Calculations on PtAuB₂ [F222, no. 22] with DFT (r2SCAN) (remark: doubtful: the cell and its end members may not have kept one structure) yield a formation energy referenced to the I4/mmm phases of PtB and AuB of 69.84 meV per atom.